First-principles data

1. Bi2Te3 (R-3m): GLLB-SC harmonic mean of the directional hole effective masses 0.082 m_0; vs observed: hole mass 0.2 m_e (300 K)
2. triclinic Ge2HfSiN4O2 (P1): PBE harmonic mean of the directional hole effective masses 3.893 m_0
3. SiGe3N4O2 (P1): PBEsol (remark: doubtful) harmonic mean of the directional hole effective masses 2.432 m_0
4. monoclinic ScAl2InO6 (Cm): SCAN (remark: doubtful) harmonic mean of the directional hole effective masses 1.758 m_0
5. orthorhombic SrPbZrTiO6 (Pmm2): PBEsol harmonic mean of the directional hole effective masses 0.545 m_0
6. monoclinic K4AgAuSb2 (C2/m): mBJ (remark: doubtful) harmonic mean of the directional hole effective masses 2.032 m_0
7. Hf2Zr3S10 (C2/m), sheet, 1 layer: r2SCAN (remark: doubtful: differences from other cells or methods may come from unequal k-meshes, smearings or other settings) harmonic mean of the directional hole effective masses 0.275 m_0
8. monoclinic In6Se5S (Cm), 2D sheet, thickness of 2 layers: vdW-DF-cx harmonic mean of the directional hole effective masses 3.374 m_0
9. trigonal ordered Ge0.5Si0.5O2 (P321): PBE (remark: doubtful) harmonic mean of the directional hole effective masses 2.194 m_0
10. monoclinic AlIn2Ga3N6 (Cm): PBE harmonic mean of the directional hole effective masses 0.340 m_0, excess enthalpy over a mechanical mixture of P31m AlIn5N6 and P31m AlGa5N6 45.97 meV atom⁻¹
11. trigonal La2LuScO6 (P3m1): r2SCAN (remark: doubtful) harmonic mean of the directional hole effective masses 2.337 m_0
12. monoclinic Ag3In2BiO6 (C2/m): PBE (remark: doubtful) harmonic mean of the directional hole effective masses 1.662 m_0
13. Al6AsP2Sb3 (Cm): PBEsol harmonic mean of the directional hole effective masses 0.215 m_0, modulus of rigidity (Hill average) 34.35 GPa, modulus of elasticity (Hill average) 87.43 GPa, ω_max(Γ) of the simulation cell 405.6 cm-1, excess enthalpy over a mechanical mixture of R3m Al2AsSb and R3m Al2PSb -0.488 meV atom⁻¹
14. triclinic H2Zn4AsPO10 (P1): r2SCAN (remark: doubtful) harmonic mean of the directional hole effective masses 3.149 m_0
15. ordered Sb2Se1.5Te1.25S0.25, 2D sheet: LDA harmonic mean of the directional hole effective masses 0.249 m_0, mixing energy relative to isostructural Sb4Se3Te3 and Sb4Se3S3 sheets 2.472 meV atom⁻¹
16. trigonal MgZn2S2Se (P3m1): PBEsol harmonic mean of the directional hole effective masses 0.337 m_0, modulus of rigidity (Hill average) 24.35 GPa, modulus of elasticity (Hill average) 65.07 GPa, stiffness matrix element C11 107.4 GPa, stiffness matrix element C12 48.39 GPa